Computed values

Compound; Space group; Case; Method; Result
A15 CoV3; -; substitutional Ir on the vanadium site, sublattice concentration 1/24; r²SCAN; "unit-cell edge length a 4.620 Å; average distance from the dopant site to its 14 nearest neighbors 2.699 Å; relative variation of the volume per atom 0.256 %"
tetragonal MoTaN; P4/nmm, No. 129; substitutional Li on the Ta site, sublattice concentration 1/8; r²SCAN; "unit-cell edge length a 3.078 Å; lattice parameter c 7.748 Å; average distance from the dopant site to its 5 nearest neighbors 2.211 Å; relative variation of the volume per atom -0.775 %"
tetragonal Al5Ni3PtRu; P4mm, No. 99; -; r²SCAN; "unit-cell edge length a 2.962 Å; lattice parameter c 14.36 Å; volumetric mass density 8.001 g/cm^3; mean nearest-neighbour distance 2.519 Å; shortest interatomic distance d_min 2.490 Å"
Zn8S7Se; P-4m2; In substituting for Zn (site 3 of 4), 6.25% In; r²SCAN; "unit-cell edge length a 3.872 Å; lattice parameter c 21.92 Å; average distance from the dopant site to its 4 nearest neighbors 2.623 Å; relative variation of the volume per atom 2.984 %"
kesterite Cu2ZnSnSe4; I-4; Pt substituting for Sn, 1 in 5; r²SCAN; "unit-cell edge length a 5.693 Å; lattice parameter c 11.23 Å; average distance from the dopant site to its 4 nearest neighbors 2.450 Å; relative variation of the volume per atom -1.510 %"
stannite ZnCu2SiTe4; -; substitutional Ag on the Cu site, sublattice concentration 1/8; r²SCAN; "unit-cell edge length a 6.005 Å; lattice parameter c 11.98 Å; average distance from the dopant site to its 4 nearest neighbors 2.719 Å; relative variation of the volume per atom 1.524 %"
tetragonal SnRh2Y; P4/mmm, No. 123; substitutional Sb on the Sn site, sublattice concentration 1/8; r²SCAN; "unit-cell edge length a 4.468 Å; lattice parameter c 3.633 Å; average distance from the dopant site to its 12 nearest neighbors 2.984 Å; relative variation of the volume per atom 0.177 %"
monoclinic Ga3In4N7; Cm, No. 8; substitutional As on the N site (site 6 of 7), sublattice concentration 1/21; r²SCAN; "unit-cell edge length a 5.907 Å; unit-cell edge length b 3.411 Å; lattice parameter c 19.84 Å; average distance from the dopant site to its 4 nearest neighbors 2.472 Å; relative variation of the volume per atom 3.216 %"